Simulation summary

[r2SCAN with HSE06 band edges] CdS(0001)/IrO2 interface (remark: this method failed a lab check: a barrier's change between two contacts on one III–V crystal; this method failed a lab check: a barrier's change between two nitrides or other such compounds on Si or Ge): Schottky barrier Φn = 0.89 eV, Schottky barrier Φp = 1.28 eV
[r2SCAN+rVV10] Tl(0001)/β-gallia-structured Ga2O3(100) (remark: this method failed a lab check: a work of adhesion's change between two substrates): interface separation energy = 0.54 J/m2, work of adhesion Wad (at most 2γ_metal) = 0.54 J/m2, Young's contact angle = 82 °
[r2SCAN+rVV10] bcc Li(110)/fluorite CaF2(111) interface: shortest distance across the interface = 1.91 angstrom, interfacial dipole = 1.64 eV
[r2SCAN+rVV10] Cu3Au(111) on MoB2(01−12) (rhombohedral MoB2 structure): interface separation energy = 3.51 J/m2, work of adhesion Wad (at most 2γ_metal) = 3.26 J/m2, Young's contact angle = 0 °, interfacial distance = 1.70 angstrom
[r2SCAN+rVV10 with HSE06 band edges] ZrS2 on Mo0.75W0.25Te2 (remark: unreliable, as it has next to no gap): conduction band offset (ZrS2 relative to Mo0.75W0.25Te2) = -1.166 eV
[r2SCAN] crystalline NbTaC2/a-HfSiO4 gate stack, with 7 interfacial O atoms per nm² (remark: a learned potential made the glass): work function of the metal surface exposed by separating the interface = 5.084 eV
[r2SCAN] largely disordered NiTa on amorphous HfO2 with 7 O/nm² between them (remark: a learned potential made the glass): work function of the metal surface exposed by separating the interface = 4.873 eV
[r2SCAN with HSE06 band edges] Ge(001)/VH2 interface (remark: this method failed its lab check): Schottky barrier Φn = 0.52 eV, Schottky barrier Φp = 0.13 eV
[r2SCAN+rVV10 with HSE06 band edges] Ruddlesden-Popper Ca3Ti2O7(100) covered by orthorhombic Sb2S3(100): valence band offset (Sb2S3 relative to Ca3Ti2O7) = 1.32 eV, conduction band offset (Sb2S3 relative to Ca3Ti2O7) = -0.93 eV
[r2SCAN+rVV10] tetragonal BaWO4(001)/tetragonal Ga2AsP(001) [zincblende (100)] interface: work of separation per unit area = 0.84 J/m2, shortest distance across the interface = 2.10 angstrom, interfacial dipole = -1.66 eV
[r2SCAN with HSE06 band edges] ZnO(000-1)/Cd interface (remark: this method failed its lab check): Schottky barrier Φn = 0.82 eV, Schottky barrier Φp = 1.68 eV
[r2SCAN+rVV10] P-6m2 TaN(11-20) on P-1 CaGe2O5(10-1): shortest distance across the interface = 1.97 angstrom, interfacial dipole = -1.48 eV
[a dielectric-dependent hybrid + spin-orbit coupling] KxAg1−xTaO3 (x = 0.5)/KTaxNb1−xO3 (x = 0.5) grown on SrTiO3(001) (remark: this method failed a lab check: barrier for electrons): conduction band offset (KTa0.5Nb0.5O3 relative to K0.5Ag0.5TaO3) = -0.474 eV
[r2SCAN+rVV10] Pnma Cr3C2(001) on F-43m InSb(110): shortest distance across the interface = 2.43 angstrom, interfacial dipole = 0.61 eV
[r2SCAN+rVV10] tetragonal CoPt(001)/cubic Ti2C(100) interface: work of separation per unit area = 4.04 J/m2, shortest distance across the interface = 2.17 angstrom, work function of CoPt minus that of Ti2C = 1.39 eV
[HSE06 + spin-orbit coupling] AlAs/In0.5Ga0.5P on GaAs(001): conduction band offset (In0.5Ga0.5P relative to AlAs) = 0.053 eV, valence band offset (AlAs relative to In0.5Ga0.5P) = -0.084 eV, calculated Eg(AlAs) = 1.971 eV, calculated Eg(In0.5Ga0.5P) = 1.940 eV